{"formula": "reaction Al(CH3CH(CH2)CH3)3Cl* → Al(CH3CH(CH2)CH3)3* + Cl* on Al/Cu-terminated θ-CuAl2(101)", "xc": "harmonic transition-state theory on RPBE//rev-vdW-DF2", "lg(k_fwd/s⁻¹) at 200 °C": 7.0, "lg(k_fwd/s⁻¹) at 300 °C": 8.1, "lg(k_fwd/s⁻¹) at 400 °C": 8.8, "log10 of the reverse reaction rate per site in s⁻¹ at unit coverages and 300 °C": 7.5}
{"formula": "Ta(CH3)3Cl2* → Ta(CH3)2Cl2* + CH3* on Al-terminated Al3Ta(110) with 17.2 preadsorbed Al atoms/nm²", "case": "periodic surface cell of 1.4 square nanometres", "xc": "optB88-vdW//rev-vdW-DF2", "remark": "the same calculation in rev-vdW-DF2 missed its lab check on clean surfaces' barriers; DFT didn't follow the whole path", "activation energy from the adsorbed reactant [eV]": 0.68, "ETS − E(gas-phase reactant) [eV]": 0.07}
{"formula": "reaction acac* → CH3C(CH)O* + CH3CO* on Al/Cu-terminated η2-CuAl(001) (axes b < c < a)", "case": "acac: acetylacetonate", "xc": "harmonic transition-state theory on rev-vdW-DF2", "remark": "this method missed its lab check on barriers", "lg(k_fwd/s⁻¹) at 200 °C": 7.0, "lg(k_fwd/s⁻¹) at 300 °C": 7.8, "lg(k_fwd/s⁻¹) at 400 °C": 8.3, "log10 of the reverse reaction rate per site in s⁻¹ at unit coverages and 300 °C": 7.2}
{"formula": "hydroxylated monoclinic HfO2(-111), with 2.3 terminal OH, 2.3 bridging OH and 2.3 H2O per nm²", "case": "surface O atom (bonded to O and 3 Hf; 2.4 Å below the adsorbate-free surface's top heavy atom; one of 2 alike) beside reacted F2 (split into 2 × F (on Hf)), coverage 0.76 per nm²", "xc": "r2SCAN+rVV10", "remark": "other products may be lower", "O-O bond distance [Å]": 1.49, "shortest O-Hf bond distance [Å]": 2.21, "distance from O to its farthest bonded Hf neighbor [Å]": 2.61}
{"formula": "amorphous oxide of Ga and Zn in the atomic ratio 1:1", "case": "Ga atom (neighbours O at 1.81, 1.82 and 1.93 Å; H at 1.65 Å; nearest metal Zn at 3.00 Å; 1.65 Å from the defect) at an O vacancy holding two H (charge +2; as one H on metal and a hydroxyl; the missing O was bonded to 1 Ga and 2 Zn; nearest metals Ga at 1.7 Å, Zn at 2.1 Å, Zn at 2.1 Å, Zn at 2.9 Å and Zn at 3.8 Å)", "xc": "r2SCAN ΔSCF", "remark": "not checked against measurements; a learned potential made the glass; without the cell's charged background, about 0.2 eV higher per unit of positive charge", "Ga 2p XPS binding energy shift vs. the mean over Ga atoms in the defect-free film [eV]": 0.59}
{"formula": "an extra La atom in amorphous SiOₓ with x = 1.75", "case": "Fermi level at mid-gap", "xc": "HSE06 on r2SCAN geometries", "remark": "not checked against measurements; the glass is a bond-switching model", "q of the most stable charge state [e]": 1}
{"formula": "the reaction Al(CH3)3* + Ti(CH3)Cl3* → Al(CH3)3Cl* + Ti(CH3)Cl2* on Al-terminated Al3Ti(110)", "xc": "optB88-vdW//rev-vdW-DF2", "remark": "this method puts whole depositions too far uphill", "ΔE of reaction with adsorbates at infinite separation [eV]": 0.53}
{"formula": "α-AlF3(01-12) at the hexacoordinated surface site", "case": "reaction Al* + 3 F* + 3 Hhfac(g) → Al vacancy + Al(hfac)3(g) + 3 HF(g) at a top Al atom (originally bonded to 6 F), in-plane supercell area: 1.92 nm2", "xc": "RPBE//r2SCAN+rVV10", "remark": "r2SCAN+rVV10 missed its lab check on which materials etch", "ΔE_overall per atom removed [eV]": 2.86}